## Pb3SnSTe3 in P4/mmm
DFT (PBEsol) results
unit-cell edge length a: 4.442 angstrom
c-axis lattice parameter: 12.55 angstrom
mass density: 7.743 g/cm³
mean nearest-neighbour (NN) spacing: 3.054 angstrom
min. Pb–1NN distance: 2.949 angstrom
maximum first-shell bond length around lead: 3.329 angstrom

## ScGaInAlO6 in Cm, uniaxial [010] strain of -0.8%
DFT (PBEsol) results
unit-cell edge length a: 12.86 angstrom
b: 3.146 angstrom
c-axis lattice parameter: 5.952 angstrom
mass density: 4.969 g/cm³
mean nearest-neighbour (NN) spacing: 1.864 angstrom
min. Ga–1NN distance: 1.830 angstrom

## Ti2CS MAX phase
DFT (PBEsol) results
unit-cell edge length a: 3.164 angstrom
c-axis lattice parameter: 11.14 angstrom
mass density: 4.804 g/cm³
mean nearest-neighbour (NN) spacing: 2.224 angstrom
experimental value: a = 3.208, c = 11.21 Å (powder, 298 K, synchrotron X-ray diffraction), density 4.62 g/cm³ (211 MAX phase)

## TaSbO5 in Cmcm, at 4.5 gigapascals
DFT (PBE) results
unit-cell edge length a: 7.393 angstrom
b: 8.987 angstrom
c-axis lattice parameter: 7.429 angstrom
mass density: 5.150 g/cm³
mean nearest-neighbour (NN) spacing: 1.884 angstrom
min. Sb–1NN distance: 1.858 angstrom

## AsAlO3 in R3m, at 4.5 GPa
DFT (PBE) results
unit-cell edge length a: 5.308 angstrom
c-axis lattice parameter: 6.885 angstrom
mass density: 4.445 g/cm³
mean nearest-neighbour (NN) spacing: 1.848 angstrom
min. O–1NN distance: 1.843 angstrom
maximum first-shell bond length around oxygen: 2.031 angstrom

## ordered W0.5Mo0.5S0.5Se1.5 in P3m1, uniaxial [11-20] strain of +1.6%
PBE+D3(BJ) results
unit-cell edge length a: 3.251 angstrom
c-axis lattice parameter: 25.14 angstrom
mass density: 7.844 g/cm³
mean nearest-neighbour (NN) spacing: 2.486 angstrom
min. S–1NN distance: 2.409 angstrom
maximum first-shell bond length around sulfur: 2.428 angstrom

## ordered GaAs0.4Sb0.6 in R3m, +1% (0001) biaxial strain
DFT (PBEsol) results
unit-cell edge length a: 4.245 angstrom
c-axis lattice parameter: 51.11 angstrom
mass density: 5.394 g/cm³
mean nearest-neighbour (NN) spacing: 2.548 angstrom
min. Sb–1NN distance: 2.617 angstrom
maximum first-shell bond length around antimony: 2.656 angstrom

## GaAl3Sb4 in P-4m2
DFT-LDA results
unit-cell edge length a: 4.328 angstrom
c-axis lattice parameter: 12.20 angstrom
mass density: 4.636 g/cm³
mean nearest-neighbour (NN) spacing: 2.645 angstrom
min. Sb–1NN distance: 2.634 angstrom
maximum first-shell bond length around antimony: 2.652 angstrom